| Crystal | Space group | Method | Result |
|---|---|---|---|
| Hf3ZrC4 | Pm-3m | RPA on RPBE's orbitals, for r2SCAN+rVV10's lowest face | RPA surface energy 2.09 J m⁻² |
| olivine-type Mg2SiSe4 | - | r2SCAN meta-GGA | B_0 49 GPa |
| intermetallic ScHfSn (001) | P4/nmm | r2SCAN meta-GGA | work function Φ 3.55 eV |
| Sc3BiO | Pm-3m | r2SCANh | calculated bandgap energy 0.00 eV |